| Formula | Case | Theory | Remark | Result |
|---|---|---|---|---|
| uncovered (110) face of tungsten | surface W atom (bonded to 10 W, and to N of the adsorbate; 0.1 Å above the adsorbate-free surface's top heavy atom) beside reacted SiMe3(NHSiMe3) (split into C5H16NSi2 (on W) and CH3 (on W)), surface coverage 0.88 nm⁻² | RPBE ΔSCF on r2SCAN+rVV10 geometries | its lab check passed, but had no case like this; other products may be lower | E_B(W 4f7/2) (E_F = 0, calibrated to one experimental line) 31.31 eV; W 4f7/2 chemical shift referenced to the substrate's own W 4f7/2 line -0.08 eV |
| metal-insulator-metal stack (amorphous HfO2, W(110) electrodes, O excess of 6.2 atoms/nm²) | W atom (bonded to 14 W at 2.73 to 3.21 Å; 4.5 Å into the electrode from the electrode's outer plane) in a stack | r2SCAN ΔSCF | atoms' shifts narrowly missed their lab check; one small model of the interface; the stack has a lower, rebuilt form | E_B(W 4f7/2) relative to E_F, calibrated to one measured peak 31.07 eV; E_B(W 4f) − mean E_B(W 4f, electrode interior) -0.01 eV |